| Formula | Symmetry | Case | Functional | Computed bandgap [eV] |
|---|---|---|---|---|
| (010)-oriented orthorhombic copper titanium germanide CuTiGe surface | Pnma, orthorhombic | film 3.8 angstroms in thickness | HSE06 | 0.0 |